First-principles data

At the DFT (LDA) level, monoclinic FLa₂O₄Tl (C2/m) shows a calculated VBM–CBM gap of 1.6 eV. According to hybrid DFT (HSE06), rhombohedral AlB₄P₅ (R3m) (remark: doubtful) has a calculated VBM–CBM gap of 0.3 eV.